Relaxed structures from a DFT study of an adlayer of dmap on Al/Cu-terminated θ-CuAl2(101)

They can include metastable forms and reference structures, such as a clean host or a free molecule. Learned potentials proposed many of the starting structures, and made any amorphous part.

A slab (Al64C45Cu32H108N9O9), relaxed in rev-vdW-DF2 with the first 40 atoms held:
267
Lattice="14.366 0 0 -5.9777 13.0633 0 0 0 27.5" pbc="T T F"
Al 4.841 0.175 6
Al 9.481 1.808 6
Al -0.245 3.441 6
Al 4.395 5.074 6
Al 9.035 6.707 6
Al -0.691 8.339 6
Al 3.949 9.972 6
Al 8.589 11.605 6
Cu 0.677 1.055 6.348
Cu 5.317 2.688 6.348
Cu 9.958 4.321 6.348
Cu 0.232 5.954 6.348
Cu 4.872 7.587 6.348
Cu 9.512 9.22 6.348
Cu -0.214 10.852 6.348
Cu 4.426 12.485 6.348
Al 12.49 0.901 6.696
Al 2.764 2.534 6.696
Al 7.404 4.167 6.696
Al -2.322 5.8 6.696
Al 2.318 7.433 6.696
Al 6.958 9.066 6.696
Al -2.768 10.699 6.696
Al 1.872 12.332 6.696
Al 7.045 1.556 7.896
Al 11.685 3.189 7.896
Al 1.959 4.822 7.896
Al 6.599 6.455 7.896
Al -3.127 8.088 7.896
Al 1.513 9.721 7.896
Al 6.153 11.353 7.896
Al -3.573 12.986 7.896
Cu 4.492 1.402 8.244
Cu 9.132 3.035 8.244
Cu -0.594 4.668 8.244
Cu 4.046 6.301 8.244
Cu 8.686 7.934 8.244
Cu -1.04 9.567 8.244
Cu 3.6 11.2 8.244
Cu 8.24 12.833 8.244
Al 9.985 0.67 8.548
Al 0.327 2.279 8.616
Al 4.925 3.932 8.579
Al 9.506 5.557 8.592
Al -0.114 7.192 8.587
Al 4.553 8.809 8.58
Al 9.102 10.458 8.562
Al -0.645 12.076 8.59
Al -2.381 5.79 9.537
Al 12.448 0.877 9.614
Al 2.777 2.539 9.75
Al 2.339 7.415 9.729
Al 1.874 12.247 9.734
Al 7.34 4.139 9.759
Al 7.009 8.976 9.847
Al -2.857 10.595 9.802
Cu 3.603 0.142 10.204
Cu 8.219 1.803 10.221
Cu -1.471 3.448 10.157
Cu 3.176 5.044 10.209
Cu 7.765 6.592 10.16
Cu -1.897 8.296 10.222
Cu 2.805 9.874 10.157
Cu 7.355 11.504 10.226
Al 0.768 4.719 10.382
Al 0.331 9.73 10.373
Al 5.72 1.516 10.485
Al 10.353 3.378 10.523
Al 5.216 6.54 10.514
Al 4.834 11.24 10.539
Al -4.884 12.86 10.499
Al 9.887 8.06 10.678
Al 10.019 0.648 11.393
Al 4.806 3.797 11.546
Al 0.022 7.109 11.525
Al -0.525 12.052 11.491
Al 0.208 2.121 11.598
Al 9.083 10.395 11.689
Cu 12.089 1.998 11.846
Cu -2.292 6.537 11.825
Al 4.332 8.743 11.844
Cu 7.532 0.208 11.957
Al 9.12 5.145 11.983
Cu 6.717 5.299 12.029
Cu -3.047 11.632 12.011
Cu 2.297 3.594 12.125
Cu 1.876 8.627 12.053
Cu 6.454 9.94 12.083
Al 6.397 12.712 12.213
Al 2.706 1.227 12.344
O 9.984 6.83 12.277
Al 2.698 6.346 12.402
Al -1.428 9.683 12.412
Al 7.134 2.801 12.476
Al -0.937 4.589 12.507
Al 1.642 10.965 12.97
Al 6.396 7.543 13.245
O 8.241 10.284 13.315
H -4.111 9.32 13.503
H 11.202 3.616 13.57
H -2.712 8.22 13.637
O -3.36 13.021 13.623
C 9.844 7.205 13.678
O 2.523 5.194 13.754
H 9.666 2.759 13.888
H 8.767 7.362 13.872
O 7.374 2.023 14.036
N 9.571 4.854 14.049
C -3.73 8.42 13.988
H 4.283 11.246 13.956
H 3.978 13.006 13.989
H 11.437 5.847 14.121
O -1.028 9.453 14.099
H 8.542 12.18 14.107
C 10.305 3.592 14.205
H 5.173 4.81 14.165
O -0.922 4.628 14.255
H -0.818 12.068 14.296
N 6 12.415 14.271
H 5.018 0.787 14.36
C 10.389 6.015 14.429
C 8.169 11.183 14.429
C 4.555 12.19 14.443
H 11.829 1.433 14.493
H 0.489 2.478 14.593
H 6.214 10.337 14.624
H 7.76 3.997 14.663
H 7.803 5.765 14.739
O 1.872 11.277 14.68
H 4.627 6.407 14.758
H 0.161 6.839 14.762
H 1.11 8.325 14.756
C -1.259 12.909 14.849
H 13.426 0.766 14.898
C 8.38 4.854 14.913
C 6.72 11.28 14.888
C -2.759 12.783 14.905
C 12.347 0.594 14.975
C 3.167 4.883 15.006
C 4.607 5.322 14.957
O 6.647 7.881 14.983
H 3.101 3.785 15.134
H -3.691 8.594 15.068
H 3.259 9.027 15.066
H -1.801 7.839 15.172
C -0.998 8.597 15.23
H -2.994 11.738 15.156
H 12.491 3.138 15.322
H 10.596 3.452 15.255
C 0.3 7.801 15.277
H -4.327 10.554 15.338
H 7.015 0.592 15.435
C 7.309 1.653 15.42
C -1.003 3.806 15.407
H 10.374 6.163 15.522
H 4.315 12.135 15.516
H 9.432 1.223 15.559
H 2.647 1.679 15.568
C 0.236 2.946 15.559
C 8.991 10.698 15.605
H 6.31 3.531 15.771
H 1.453 0.409 15.911
C 2.544 0.639 15.925
H 5.245 2.14 15.917
H 1.094 3.536 15.895
H 5.098 5.156 15.92
H 1.388 5.66 15.888
H 8.941 7.707 15.888
C 1.94 10.542 15.892
H -0.842 12.891 15.865
H 12.053 0.522 16.04
H 8.695 4.799 15.968
C 3.148 9.623 15.987
H 8.578 9.75 15.961
H 1.06 9.898 15.96
H 6.652 11.394 15.987
C 8.655 1.742 16.13
H -2.228 10.079 16.081
C 6.252 2.513 16.172
C 2.442 5.576 16.171
H 4.088 10.164 16.162
H 0.074 2.151 16.299
H 8.973 2.772 16.304
H -1.98 5.505 16.288
H 6.562 6.306 16.334
H 2.839 6.617 16.251
C 6.841 7.373 16.304
H 0.617 7.601 16.307
C -1.355 9.507 16.433
H 8.939 11.432 16.423
C -1.239 4.755 16.609
H -0.552 10.245 16.574
H -0.3 5.301 16.772
C 8.305 7.512 16.751
H 4.912 8.138 16.784
H 2.991 8.937 16.831
H 0.914 12.083 16.984
H 2.67 12.264 16.959
H 8.578 1.26 17.114
C 1.86 11.524 17.071
H 8.68 6.605 17.246
N 3.085 0.587 17.282
H 4.276 3.767 17.281
H -3.145 7.413 17.283
C 5.893 8.095 17.271
H -2.272 11.628 17.294
H 11.107 2.835 17.408
H -3.775 9.094 17.392
H 6.248 9.151 17.393
H 10.646 4.57 17.493
N 2.492 4.894 17.472
H 8.434 8.345 17.454
N 6.337 2.625 17.617
H 7.148 4.551 17.601
H 2.283 2.495 17.708
N -1.718 8.963 17.735
C -3.042 8.391 17.812
H 5.445 0.773 17.943
C 11.298 3.799 17.936
N -1.689 4.229 17.892
C 3.827 4.524 17.932
C -2.874 12.326 17.882
H 4.514 5.393 18.027
H -3.895 11.894 18.008
H -0.764 7.083 18.086
C 2.354 1.494 18.153
H -0.92 2.246 18.208
C 7.158 3.642 18.221
H 0.802 5.91 18.227
H 0.274 8.537 18.275
H 1.319 1.127 18.351
C 6.172 1.445 18.421
H 8.22 3.345 18.39
H 0.237 3.589 18.429
C -0.74 8.138 18.421
N 1.951 10.875 18.391
C 1.851 5.725 18.483
H 4.047 11.069 18.507
H 7.121 0.892 18.602
C -0.811 3.294 18.569
H 2.351 6.711 18.603
N 5.688 7.444 18.568
H 3.79 8.359 18.728
H -0.144 10.819 18.685
H 3.736 4.062 18.928
H -3.307 8.211 18.867
H -2.422 12.393 18.883
H 10.988 3.656 18.984
H 7.576 6.559 18.959
H 2.873 1.571 19.122
C 3.151 11.276 19.11
H 6.74 3.911 19.208
C 0.775 11.054 19.237
C 4.687 8.173 19.334
H 5.771 1.721 19.415
C 6.864 7.26 19.406
H 3.149 12.362 19.368
H 1.878 5.209 19.455
H -0.957 8.137 19.504
H -1.04 3.289 19.648
H 7.396 8.217 19.622
H 0.687 12.085 19.642
H 5.071 9.158 19.683
H 3.234 10.709 20.048
H 0.835 10.364 20.094
H 4.395 7.588 20.219
H 6.541 6.836 20.368

A slab (Al64C45Cu32H108N9O9), relaxed in rev-vdW-DF2 with the first 40 atoms held:
267
Lattice="14.366 0 0 -5.9777 13.0633 0 0 0 27.5" pbc="T T F"
Al 4.841 0.175 6
Al 9.481 1.808 6
Al -0.245 3.441 6
Al 4.395 5.074 6
Al 9.035 6.707 6
Al -0.691 8.339 6
Al 3.949 9.972 6
Al 8.589 11.605 6
Cu 0.677 1.055 6.348
Cu 5.317 2.688 6.348
Cu 9.958 4.321 6.348
Cu 0.232 5.954 6.348
Cu 4.872 7.587 6.348
Cu 9.512 9.22 6.348
Cu -0.214 10.852 6.348
Cu 4.426 12.485 6.348
Al 12.49 0.901 6.696
Al 2.764 2.534 6.696
Al 7.404 4.167 6.696
Al -2.322 5.8 6.696
Al 2.318 7.433 6.696
Al 6.958 9.066 6.696
Al -2.768 10.699 6.696
Al 1.872 12.332 6.696
Al 7.045 1.556 7.896
Al 11.685 3.189 7.896
Al 1.959 4.822 7.896
Al 6.599 6.455 7.896
Al -3.127 8.088 7.896
Al 1.513 9.721 7.896
Al 6.153 11.353 7.896
Al -3.573 12.986 7.896
Cu 4.492 1.402 8.244
Cu 9.132 3.035 8.244
Cu -0.594 4.668 8.244
Cu 4.046 6.301 8.244
Cu 8.686 7.934 8.244
Cu -1.04 9.567 8.244
Cu 3.6 11.2 8.244
Cu 8.24 12.833 8.244
Al 10.051 0.655 8.569
Al 0.293 2.273 8.61
Al 4.939 3.929 8.572
Al 9.507 5.55 8.598
Al -0.164 7.191 8.596
Al 4.469 8.819 8.564
Al 9.128 10.463 8.581
Al -0.587 12.079 8.592
Al -2.4 5.762 9.62
Al 6.943 8.957 9.642
Al 12.476 0.828 9.682
Al 2.745 2.526 9.717
Al 2.318 7.41 9.666
Al -2.844 10.648 9.793
Al 1.887 12.316 9.766
Al 7.355 4.101 9.884
Cu 8.306 1.772 10.113
Cu 3.65 0.161 10.169
Cu -1.468 3.403 10.189
Cu 3.181 5.024 10.175
Cu 7.784 6.59 10.194
Cu -1.977 8.317 10.242
Cu 2.774 9.944 10.225
Cu 7.362 11.49 10.185
Al 0.755 4.736 10.381
Al 0.274 9.709 10.395
Al 5.785 1.608 10.479
Al 5.27 6.444 10.508
Al -4.83 12.921 10.473
Al 10.375 3.356 10.615
Al 4.877 11.277 10.561
Al 9.787 8.209 10.837
Al 10.015 0.614 11.507
Al -0.03 7.086 11.521
Al -0.511 12.105 11.482
Al 0.324 2.125 11.585
Al 4.826 3.834 11.577
Al 4.358 8.667 11.687
Cu 12.184 1.858 11.901
Cu -2.361 6.616 11.911
Cu 6.55 9.742 11.875
Al 9.033 10.652 11.86
Cu 7.473 0.464 11.979
Cu 1.875 8.531 11.96
Cu -3.044 11.758 12.021
Cu 2.314 3.591 12.08
Cu 6.751 5.236 12.13
Al 9.169 5.227 12.079
Al 3.315 1.408 12.341
Al 2.776 6.319 12.325
O 9.954 6.979 12.417
Al -1.61 9.711 12.379
Al 6.608 12.57 12.448
Al -0.997 4.612 12.464
Al 1.841 11.115 12.527
Al 6.753 2.66 13.077
Al 6.443 7.551 13.189
O 8.001 11.553 13.287
H 11.271 3.714 13.639
O 2.595 5.139 13.64
O 3.266 0.256 13.676
H -3.568 9.159 13.709
H 9.715 2.877 13.838
C 9.723 7.261 13.834
H 8.642 7.085 13.988
H 9.048 9.251 13.998
H 4.143 11.056 14.049
O -1.214 9.431 14.06
O -0.795 4.385 14.195
N 9.645 4.938 14.179
H 11.476 6.012 14.168
C 9.959 8.687 14.235
H -0.582 11.723 14.217
H 9.886 0.282 14.25
H 0.838 2.325 14.338
C 10.366 3.661 14.258
H 5.714 10.22 14.267
O 1.975 11.11 14.264
H 0.144 7.333 14.389
N 5.758 12.349 14.402
H 5.161 4.999 14.527
C 10.442 6.131 14.547
H 5.833 0.355 14.557
H 11.289 1.328 14.639
H 2.229 8.402 14.598
C 5.087 11.056 14.601
H 12.702 2.575 14.704
C 7.971 11.392 14.725
C 10.821 0.356 14.823
O 6.331 2.639 14.805
H 7.862 4.027 14.827
H -2.374 7.919 14.846
O 6.588 7.989 14.908
H 7.632 10.364 14.947
H -4.298 10.977 14.925
C -0.747 12.568 14.896
C 3.039 4.876 14.985
H 7.891 5.769 15.049
H 4.377 6.551 14.973
C -2.216 12.899 14.956
H 13.368 0.348 15.141
C -0.935 3.307 15.109
H 3.076 3.776 15.089
C 8.503 4.864 15.103
C -1.502 8.528 15.114
H -4.745 12.686 15.077
C 4.418 5.47 15.188
H 3.685 9.224 15.187
H -2.739 11.967 15.193
C 6.967 12.399 15.234
H 8.143 0.796 15.283
C 0.388 2.591 15.309
H 10.633 3.404 15.297
C -0.351 7.562 15.344
H 10.141 8.756 15.316
C -5.049 11.663 15.327
C 2.624 9.05 15.395
C 1.822 10.34 15.444
H 1.04 5.438 15.483
H 0.752 10.081 15.536
H 10.478 6.265 15.642
H -0.713 6.607 15.744
H 4.87 10.927 15.675
H 2.384 1.26 15.757
H 10.599 0.261 15.901
H 0.245 1.666 15.883
H 8.909 2.315 15.851
H 1.082 3.215 15.884
H -0.393 12.233 15.882
C 2.024 5.476 15.971
H 0.4 7.966 16.033
H -2.344 10.288 15.995
C 3.343 0.826 16.062
C 8.133 1.573 16.06
H 4.06 1.669 16.125
C 6.743 2.185 16.091
H 8.877 4.718 16.132
H -2.068 4.783 16.149
H 2.291 6.543 16.103
H 4.751 5.349 16.226
H 8.89 7.345 16.322
C 6.729 7.667 16.289
H 3.114 11.806 16.33
H 6.714 12.208 16.296
H 6.052 1.381 16.392
C -1.507 3.881 16.43
H 6.518 6.59 16.446
H 2.56 8.523 16.357
C -1.887 9.358 16.36
H -5.076 11.542 16.421
H 6.718 4.288 16.59
C 2.216 11.251 16.627
H 8.394 9.013 16.669
C 8.128 7.954 16.813
H 4.688 8.123 16.83
H 1.414 12.011 16.766
H 5.773 9.518 16.854
H -0.965 9.656 16.907
H 8.388 1.105 17.021
C 6.584 3.339 17.119
H -0.664 4.202 17.079
C 5.695 8.447 17.122
H 13.14 1.287 17.196
N 11.929 3.015 17.168
H 3.563 3.561 17.236
H -2.138 6.76 17.194
N 1.887 4.822 17.288
N -2.862 8.743 17.267
N 3.15 0.151 17.36
H 1.075 0.5 17.469
H 5.537 3.343 17.491
H 10.603 4.602 17.573
H -0.778 12.858 17.724
H 0.247 6.049 17.771
H 0.957 9.169 17.821
H -3.593 10.649 17.789
C 12.595 1.938 17.887
C 3.095 4.304 17.893
C -2.384 7.539 17.926
H 8.162 7.727 17.889
N 2.515 10.587 17.897
C 1.976 0.616 18.086
C 11.134 3.799 18.105
H 3.856 5.08 18.136
C 4.311 0.186 18.235
N 7.521 3.322 18.245
H 7.859 5.401 18.189
C 1.193 5.708 18.21
C -3.284 9.712 18.272
H 11.842 1.328 18.41
H 2.037 1.681 18.399
H 3.987 12.003 18.405
H 1.792 6.614 18.463
H -1.476 7.725 18.55
C 1.342 9.958 18.481
H 4.541 1.212 18.597
H -1.045 2.321 18.642
H 10.376 3.157 18.578
H -3.173 7.147 18.587
N 5.874 8.266 18.57
H 7.129 1.306 18.733
H 7.427 9.686 18.742
H 0.517 10.687 18.664
H 2.833 3.799 18.837
H 4.259 6.948 18.799
C 3.08 11.547 18.833
H 11.757 4.27 18.902
C 7.561 4.621 18.902
H -4.125 9.302 18.855
H 1.846 0.005 18.994
H -2.461 9.96 18.984
H 0.969 5.172 19.146
H 2.369 12.368 19.085
H -1.851 12.613 19.116
C 7.194 2.29 19.217
C 4.65 7.869 19.25
H 3.854 8.643 19.193
C 6.468 9.43 19.213
H 5.811 10.328 19.16
H 6.576 4.917 19.334
H 1.606 9.494 19.444
H 6.22 2.485 19.725
H 8.296 4.599 19.723
H 3.357 11.041 19.77
H 7.977 2.242 19.99
H 4.866 7.66 20.309
H 6.661 9.211 20.275

A slab (Al64C45Cu32H108N9O9), relaxed in rev-vdW-DF2 with the first 40 atoms held:
267
Lattice="14.366 0 0 -5.9777 13.0633 0 0 0 27.5" pbc="T T F"
Al 4.841 0.175 6
Al 9.481 1.808 6
Al -0.245 3.441 6
Al 4.395 5.074 6
Al 9.035 6.707 6
Al -0.691 8.339 6
Al 3.949 9.972 6
Al 8.589 11.605 6
Cu 0.677 1.055 6.348
Cu 5.317 2.688 6.348
Cu 9.958 4.321 6.348
Cu 0.232 5.954 6.348
Cu 4.872 7.587 6.348
Cu 9.512 9.22 6.348
Cu -0.214 10.852 6.348
Cu 4.426 12.485 6.348
Al 12.49 0.901 6.696
Al 2.764 2.534 6.696
Al 7.404 4.167 6.696
Al -2.322 5.8 6.696
Al 2.318 7.433 6.696
Al 6.958 9.066 6.696
Al -2.768 10.699 6.696
Al 1.872 12.332 6.696
Al 7.045 1.556 7.896
Al 11.685 3.189 7.896
Al 1.959 4.822 7.896
Al 6.599 6.455 7.896
Al -3.127 8.088 7.896
Al 1.513 9.721 7.896
Al 6.153 11.353 7.896
Al -3.573 12.986 7.896
Cu 4.492 1.402 8.244
Cu 9.132 3.035 8.244
Cu -0.594 4.668 8.244
Cu 4.046 6.301 8.244
Cu 8.686 7.934 8.244
Cu -1.04 9.567 8.244
Cu 3.6 11.2 8.244
Cu 8.24 12.833 8.244
Al 10.055 0.655 8.574
Al 0.299 2.272 8.609
Al 4.931 3.926 8.575
Al 9.508 5.55 8.596
Al -0.163 7.191 8.598
Al 4.461 8.819 8.565
Al 9.127 10.469 8.576
Al -0.586 12.079 8.6
Al -2.399 5.757 9.619
Al 6.938 8.962 9.632
Al 12.478 0.833 9.682
Al 2.745 2.519 9.73
Al 2.315 7.404 9.66
Al -2.847 10.64 9.799
Al 1.884 12.332 9.756
Al 7.356 4.097 9.877
Cu 8.313 1.778 10.11
Cu 3.663 0.16 10.179
Cu -1.467 3.389 10.178
Cu 3.178 5.017 10.184
Cu 7.777 6.593 10.187
Cu -1.97 8.316 10.241
Cu 2.764 9.95 10.223
Cu 7.35 11.499 10.177
Al 0.744 4.727 10.398
Al 0.268 9.711 10.395
Al 5.79 1.616 10.481
Al 5.265 6.425 10.514
Al -4.814 12.946 10.46
Al 10.38 3.363 10.637
Al 4.869 11.288 10.565
Al 9.781 8.269 10.777
Al 10.002 0.62 11.533
Al -0.05 7.073 11.534
Al -0.491 12.101 11.498
Al 0.317 2.122 11.595
Al 4.832 3.822 11.603
Al 4.349 8.667 11.643
Al 9.036 10.695 11.819
Cu 12.169 1.859 11.905
Cu -2.382 6.613 11.902
Cu 1.86 8.519 11.947
Cu 6.555 9.736 11.87
Cu 7.468 0.501 11.986
Al 9.198 5.303 12.038
Cu -3.012 11.748 12.021
Cu 2.317 3.573 12.09
Cu 6.769 5.224 12.114
Al 2.707 6.291 12.328
Al 3.33 1.393 12.367
O 9.939 7.091 12.371
Al -1.579 9.687 12.418
Al 6.609 12.567 12.439
Al -1.083 4.57 12.461
Al 1.953 11.162 12.452
Al 6.813 2.701 13.133
Al 6.337 7.528 13.162
O 8.061 11.627 13.257
O 2.481 5.119 13.644
O 3.328 0.28 13.738
H -3.53 9.271 13.736
H 11.254 3.82 13.795
C 9.695 7.4 13.776
H 9.061 9.405 13.826
H 9.665 3.017 13.872
H 8.609 7.237 13.913
H 11.45 6.166 14.137
O -1.319 9.44 14.131
O -0.938 4.326 14.189
N 9.614 5.088 14.158
C 9.931 8.828 14.164
H 4.296 10.892 14.192
O 2.151 11.103 14.182
H -0.577 11.723 14.245
H 9.862 0.065 14.293
C 10.296 3.8 14.323
H 5.935 10.186 14.274
H 5.922 0.359 14.411
H 0.573 2.166 14.381
H 5.047 4.801 14.446
H 2.219 8.363 14.448
N 5.82 12.312 14.414
H 11.179 1.253 14.539
C 10.414 6.283 14.51
H -0.387 7.016 14.465
C 5.276 10.967 14.672
C 8.093 11.534 14.696
C 10.809 0.256 14.813
H 7.738 5.889 14.762
H -4.158 11.217 14.785
H 12.506 2.627 14.943
O 6.525 2.742 14.896
H 7.886 4.156 14.937
H 4.39 6.39 14.945
O 6.261 7.895 14.903
C -0.646 12.621 14.874
H 13.371 0.471 15.033
C 2.942 4.82 14.979
C 8.433 5.093 15.036
H 7.808 10.505 14.975
H -4.656 12.905 14.977
C -2.09 13.033 15.025
H 2.898 3.723 15.077
C 4.363 5.307 15.141
H 3.733 9.07 15.054
H 7.969 0.54 15.184
C -1.052 3.341 15.204
H -2.532 8.145 15.192
C -4.915 11.87 15.233
C 7.049 12.504 15.198
C -1.554 8.64 15.279
H 9.98 8.927 15.253
C 2.659 8.971 15.256
C 1.946 10.305 15.339
C 0.243 2.564 15.356
H 10.46 3.576 15.387
C -0.515 7.553 15.418
H 0.863 10.108 15.413
H -2.646 12.17 15.415
H 1.006 5.539 15.533
H 8.985 1.95 15.585
H 10.448 6.423 15.606
H 2.667 1.57 15.746
H 0.458 7.958 15.719
H 4.393 1.932 15.758
H 1.025 3.211 15.766
H 5.168 10.804 15.761
H -0.196 12.36 15.839
H 10.644 0.206 15.903
C 8.16 1.317 15.935
C 3.651 1.147 15.994
C 2 5.477 16
H 0.12 1.725 16.053
C 6.938 2.184 16.145
H 8.765 5.226 16.08
H 8.696 7.612 16.092
H 12.108 4.793 16.249
H 4.73 5.147 16.164
H 2.359 6.514 16.163
H -0.835 6.816 16.164
C 6.539 7.497 16.244
H 2.548 8.431 16.206
H -2.235 10.452 16.182
H 3.273 11.72 16.237
H 6.563 6.393 16.307
H -4.893 11.745 16.327
H 6.849 12.359 16.279
H 6.11 1.571 16.536
C -1.422 4.118 16.499
H 7.887 9.152 16.476
C -1.622 9.595 16.501
C 2.394 11.15 16.554
H -0.551 4.751 16.698
H 4.494 8.004 16.73
C 7.884 8.067 16.66
H -0.609 9.989 16.676
H 1.599 11.895 16.776
H 8.484 0.835 16.865
H 6.594 4.149 17.028
H 8.283 3.59 17.111
H 11.124 1.952 17.243
C 7.235 3.276 17.233
H 3.562 3.552 17.242
C 5.463 7.96 17.238
N 1.847 4.788 17.295
H 10.424 8.047 17.347
H -4.095 9.838 17.325
N 3.632 0.866 17.441
H 10.519 3.617 17.533
H 1.651 1.514 17.625
H 5.695 9.003 17.569
H 5.568 0.039 17.672
N 12.599 3.447 17.742
H 8.089 7.91 17.724
C 11.277 2.88 17.843
C -3.598 8.992 17.823
N -2.165 9.153 17.783
H 1.096 9.157 17.776
N 2.757 10.425 17.77
H -1.725 11.891 17.799
C 3.083 4.298 17.887
H 0.215 6.002 17.863
H -4.13 12.822 17.939
C 2.323 0.761 18.049
H -0.723 1.586 18.026
C -1.442 12.944 18.009
H 3.808 5.112 18.099
H -1.824 7.051 18.089
H 0.233 3.09 18.221
C 1.19 5.676 18.244
H 4.42 11.649 18.178
C -0.755 2.64 18.389
N 5.293 7.064 18.392
H -0.432 8.131 18.4
C 1.579 9.894 18.43
H 7.195 6.13 18.514
H 1.792 6.586 18.455
C -1.521 8.053 18.473
N 7.075 2.944 18.644
H 5.003 2.323 18.725
H 3.422 7.933 18.744
H 0.827 10.683 18.671
C 3.507 11.285 18.675
H 8.858 1.854 18.802
H 2.84 3.792 18.835
H 7.403 0.817 18.858
H 11.075 2.622 18.895
H -3.942 8.963 18.871
H 5.347 4.053 18.996
H 2.922 12.168 19.017
H 2.408 0.953 19.134
C 7.815 1.809 19.149
C 6.49 6.699 19.135
H -1.445 13.062 19.106
C 5.725 3.037 19.169
H 1.023 5.148 19.197
C 4.315 7.63 19.304
H 1.857 9.391 19.369
H -0.953 2.598 19.474
H -1.797 8.082 19.541
H 7.018 7.579 19.572
H 3.808 10.713 19.566
H 4.705 8.532 19.832
H 6.194 6.045 19.968
H 4.03 6.886 20.064
H 7.822 1.844 20.251
H 5.756 2.869 20.258
